## FeB-type hafnium monosilicide
DFT-PBE results
density: 9.99 g/cm³
energy above competing phases: -73 meV/atom
cohesive energy: 6.30 eV/atom
states at Fermi level: 0.21 per eV per atom
experiment: density 10.27 g/cm³ (FeB type)

## tripotassium tetrathiovanadate (space group No. 217)
DFT-PBE results
density: 2.12 g/cm³
energy above competing phases: 51 meV/atom
cohesive energy: 3.68 eV/atom

## BeGa₂Se₄ (space group No. 82)
r2SCAN+rVV10 results
density: 5.00 g/cm³
energy above competing phases: -10 meV/atom
cohesive energy: 3.74 eV/atom

## Ba₃Yb₂O₅Br (space group No. 123)
r2SCAN+rVV10 results
density: 6.72 g/cm³
energy above competing phases: -25 meV/atom
cohesive energy: 5.55 eV/atom
states at Fermi level: 0.87 per eV per atom

## Ti₂CO (space group No. 166)
DFT-PBE results
density: 5.08 g/cm³
energy above competing phases: -81 meV/atom
cohesive energy: 7.15 eV/atom
states at Fermi level: 0.43 per eV per atom

## WIrSi (space group No. 62)
DFT-r2SCAN results
density: 15.84 g/cm³

## Ti₂SeBr₄ (space group No. 44)
r2SCAN+U+rVV10 results
density: 4.47 g/cm³
energy above competing phases: 136 meV/atom

## Na₄Fe₂ZnP₄ (space group No. 121)
DFT-r2SCAN results
density: 3.13 g/cm³
energy above competing phases: 100 meV/atom
cohesive energy: 3.01 eV/atom

## MnGeN2 (space group Pna21)
DFT-r2SCAN results
density: 5.46 g/cm³
energy above competing phases: -38 meV/atom
cohesive energy: 4.57 eV/atom
experiment: density 5.388 g/cm³ (MgGeN2 type, orthorhombic, calculated from unit cell)

## silver tetraiodocadmate (space group No. 82)
r2SCAN+rVV10 results
density: 5.45 g/cm³
energy above competing phases: 18 meV/atom
cohesive energy: 2.37 eV/atom

## LuMg₂TaN₄ (space group No. 15)
DFT-r2SCAN results
density: 8.49 g/cm³
energy above competing phases: 52 meV/atom
cohesive energy: 5.81 eV/atom

## Mn₂TiO₆ (space group No. 136)
r2SCAN+U results
density: 4.85 g/cm³
energy above competing phases: 15 meV/atom

## Ca₃AlAs₃ (space group No. 62)
DFT-r2SCAN results
density: 3.59 g/cm³
energy above competing phases: -30 meV/atom
cohesive energy: 3.90 eV/atom

## Hf3GeN (space group Cmcm)
DFT-r2SCAN results
density: 12.85 g/cm³
energy above competing phases: -20 meV/atom
cohesive energy: 6.83 eV/atom
states at Fermi level: 0.40 per eV per atom

## CoRuBe₆ (space group No. 123)
DFT-r2SCAN results
density: 5.04 g/cm³
energy above competing phases: 139 meV/atom
cohesive energy: 4.40 eV/atom
states at Fermi level: 0.34 per eV per atom

## cubic MgNbF₆
DFT-r2SCAN results
density: 3.09 g/cm³
energy above competing phases: 17 meV/atom
cohesive energy: 5.15 eV/atom